clean monoclinic ZrO2(-111) slab, C atom (bonded to 2 H, O and C) of intact adsorbed EtOH, at a coverage of 0.75/nm²
functional: HSE06 ΔSCF on r²SCAN+rVV10 geometries
remark: not checked against measurements
core-level C 1s binding-energy shift (relative to C bonded to 2 H, O and C in gaseous EtOH): -0.50 eV

clean (110)-oriented RuAl surface, C atom (bonded to H, C and N, and to Ru of the surface; one of 2 alike) of intact adsorbed pyrrole, at a coverage of 1.00/nm²
functional: r²SCAN ΔSCF on r²SCAN+rVV10 geometries
remark: not checked against measurements
core-level C 1s binding-energy shift (relative to C bonded to H, N and C in gaseous pyrrole, after adding the adsorbate-free surface's work function): -1.11 eV
initial-state part of the C 1s shift (relative to C bonded to H, N and C in gaseous pyrrole, after adding the adsorbate-free surface's work function): 1.81 eV
final-state (screening) part of the C 1s shift (relative to C bonded to H, N and C in gaseous pyrrole, after adding the adsorbate-free surface's work function): -2.92 eV

pristine Mo(110), C atom (bonded to H and 2 C, and to Mo of the surface; one of 2 alike) of intact adsorbed HfCp2Me2, at a coverage of 0.89/nm²
functional: RPBE ΔSCF on r²SCAN+rVV10 geometries
remark: not checked against measurements; partly dissociated, with a bond stretched by over 18%; at best metastable, as a reacted form is lower
core-level C 1s binding-energy shift (relative to C bonded to H, 2 C and Hf in gaseous HfCp2Me2, after adding the adsorbate-free surface's work function): -1.57 eV

bare Ru(0001), C atom (bonded to H, 2 C and Hf, and to Ru of the surface; one of 5 alike) of intact adsorbed HfCp2Me2, coverage 0.99 per nm²
functional: RPBE ΔSCF on r²SCAN+rVV10 geometries
remark: not checked against measurements; at best metastable, as a reacted form is lower
core-level C 1s binding-energy shift (relative to C bonded to H, 2 C and Hf in gaseous HfCp2Me2, after adding the adsorbate-free surface's work function): -0.36 eV

alpha-quartz silica, C dopant on an O site (CO), charge -2, atom: C with 3 Si at 1.75 to 1.78 Å, part of the defect
functional: PBEsol ΔSCF on r²SCAN geometries
remark: such values missed their lab check
ΔEB(C 1s) relative to C_Si (q = 0): -11.79 eV

H-terminated Si(100)-(2×1) (one H per dimer atom), C atom (in C5H5Co; bonded to H, 2 C and Co; one of 5 alike) of the adsorbed product of the step Si-H* + CoCp2 → Si-Co(C5H5)* + CpH, at a coverage of 0.85/nm²
functional: r²SCAN ΔSCF on r²SCAN+rVV10 geometries
remark: not checked against measurements; the product may have lower forms; less sure, as electrons probably drifted into a level that the hole pulls down
carbon 1s core-electron binding energy shift (ΔCEBE) from C bonded to 4 H in gaseous CH4: -1.44 eV
final-state term of ΔBE(C 1s) vs. gas-phase CH4 (reference C bonded to 4 H): -3.36 eV

4H-silicon carbide [P6_3mc], P-C pair (P_C–C_i), 4H polytype, charge +1, on the C site with 4 Si at 1.89 Å, atom: C with 1 C at 1.48 Å, 2 Si at 1.80 to 1.89 Å and 1 P at 1.87 Å, part of the defect
functional: HSE06 ΔSCF on r²SCAN geometries
remark: such values missed their lab check
C 1s BE shift referenced to the mean over C sites in the pristine host: 0.63 eV

CoSi2(111) without adsorbates, its outer trilayer consisting of one Co plane between two Si planes, C atom (bonded to H and 2 C, and to Si of the surface) of intact adsorbed acetylacetone (enol), at a coverage of 0.91/nm²
functional: r²SCAN ΔSCF on r²SCAN+rVV10 geometries
remark: not checked against measurements
core-level C 1s binding-energy shift (relative to C bonded to H and 2 C in gaseous Hacac, after adding the adsorbate-free surface's work function): -0.40 eV
initial-state part of the C 1s shift (relative to C bonded to H and 2 C in gaseous Hacac, after adding the adsorbate-free surface's work function): 2.30 eV
final-state (screening) part of the C 1s shift (relative to C bonded to H and 2 C in gaseous Hacac, after adding the adsorbate-free surface's work function): -2.70 eV

β-Si3N4(0001) (6.0 NH2/nm², 6.0 NH/nm²), C atom (in C10H24N3W; bonded to 3 H and C; one of 6 alike) of the adsorbed product of the step N-H* + W(NtBu)2(NMe2)2 → N-W(NtBu)2(NMe2)* + HNMe2, at a coverage of 0.67/nm²
functional: PBEsol ΔSCF on r²SCAN+rVV10 geometries
remark: not checked against measurements; the product may have lower forms
core-level C 1s binding-energy shift (relative to C bonded to 3 H and C in gaseous W(NtBu)2(NMe2)2): -0.86 eV

pristine Cu(111), C atom (bonded to H, C and N; one of 2 alike) of intact adsorbed 1,3-dimethylimidazol-2-ylidene, at a coverage of 1.14/nm²
functional: RPBE ΔSCF on r²SCAN+rVV10 geometries
remark: not checked against measurements; the hole is probably overscreened in this small cell; a charge-transfer final state, so the main line may lie higher
core-level C 1s binding-energy shift (relative to C bonded to H, C and N in gaseous IMe, after adding the adsorbate-free surface's work function): -0.09 eV

hydroxylated monoclinic HfO2(-111), with 2.3 terminal OH and 2.3 bridging OH per nm², C atom (bonded to H, N and 2 C; one of 2 alike) of intact adsorbed SiH3(NiPr2), coverage 0.76 per nm²
functional: r²SCAN ΔSCF on r²SCAN+rVV10 geometries
remark: not checked against measurements
core-level C 1s binding-energy shift (relative to C bonded to H, N and 2 C in gaseous SiH3(NiPr2)): -0.85 eV
initial-state part of the C 1s shift (relative to C bonded to H, N and 2 C in gaseous SiH3(NiPr2)): 0.14 eV
final-state (screening) part of the C 1s shift (relative to C bonded to H, N and 2 C in gaseous SiH3(NiPr2)): -0.99 eV

p(2×2)-O/Ir(111) (0.25 ML, fcc hollow), C atom (bonded to O and 2 C, and to O of the surface) of intact adsorbed hexafluoroacetylacetone (enol), at a coverage of 0.98/nm²
functional: PBEsol ΔSCF on r²SCAN+rVV10 geometries
remark: not checked against measurements; a bond of the surface opens
core-level C 1s binding-energy shift (relative to C bonded to O and 2 C in gaseous Hhfac, 1.31, 1.36 and 1.52 Å from its heavy neighbours, after adding the adsorbate-free surface's work function): -1.00 eV

nitrided SiO2 film on the polar 4H-SiC surfaces, C atom (bonded to 1 O at 1.43 Å and 3 Si at 1.88 to 1.95 Å; bonded to the added O; 0.7 Å into the 4H-SiC from the interface at the C face (000-1) of 4H-SiC) at interstitial O (charge -2; 0.6 Å into the amorphous SiO2 from the interface at the C face (000-1) of 4H-SiC) in a stack
functional: r²SCAN ΔSCF on HSE06 geometries
remark: atoms' shifts narrowly missed their lab check; one small model of the interface; a lower structure may be missing
ΔBE (C 1s, same atom, with defect minus without): -1.73 eV

bare amorphous InGaZnO4, C atom (bonded to 2 H and C, and to Ga of the surface) of intact adsorbed (3-dimethylaminopropyl)dimethylindium, coverage 0.86 per nm²
functional: r²SCAN ΔSCF on r²SCAN+rVV10 geometries
remark: not checked against measurements; one small patch, and a learned potential made the glass; partly dissociated, with a bond stretched by over 18%; at best metastable, as a reacted form is lower
core-level C 1s binding-energy shift (relative to C bonded to 2 H, C and In in gaseous InMe2(dmp)): 0.49 eV
initial-state part of the C 1s shift (relative to C bonded to 2 H, C and In in gaseous InMe2(dmp)): 1.61 eV
final-state (screening) part of the C 1s shift (relative to C bonded to 2 H, C and In in gaseous InMe2(dmp)): -1.12 eV

bare W(110), C atom (in C8H13Pt; bonded to 3 C and Pt) of reacted Pt(MeCp)Me3 (split into C8H13Pt (on W) and CH3 (on W)), coverage 0.88 per nm²
functional: RPBE ΔSCF on r²SCAN+rVV10 geometries
remark: not checked against measurements; other products may be lower
core-level C 1s binding-energy shift (relative to C bonded to 3 C and Pt in gaseous Pt(MeCp)Me3, after adding the adsorbate-free surface's work function): -1.26 eV

pristine Co(0001), C atom (in C5MoO5; bonded to O and Mo, and to 3 Co of the surface; one of 2 alike) of reacted Mo(CO)6 (split into C5MoO5 (on Co) and CO (on Co)), at a coverage of 1.19/nm²
functional: RPBE ΔSCF on r²SCAN+rVV10 geometries
remark: not checked against measurements; other products may be lower
chemical shift ΔEb of the C 1s photoelectron line after adding the work function of the surface without adsorbates, taking C attached to O and Mo in gas-phase Mo hexacarbonyl as zero: -3.15 eV

pristine Ta(110), C atom (in CO; bonded to O, and to 3 Ta of the surface) of the adsorbed product of the step Ru(dmbd)(CO)3 → Ru(dmbd)(CO)2* + CO* (dmbd = 2,3-dimethylbutadiene), at a coverage of 0.81/nm²
functional: r²SCAN ΔSCF on r²SCAN+rVV10 geometries
remark: not checked against measurements; the product may have lower forms
C 1s CLS with the bare-surface work function added, vs. gaseous Ru(dmbd)(CO)3 (C site bonded to O and Ru): -3.99 eV
initial-state part of the C 1s shift (relative to C bonded to O and Ru in gaseous Ru(dmbd)(CO)3, after adding the adsorbate-free surface's work function): -0.33 eV
final-state (screening) part of the C 1s shift (relative to C bonded to O and Ru in gaseous Ru(dmbd)(CO)3, after adding the adsorbate-free surface's work function): -3.66 eV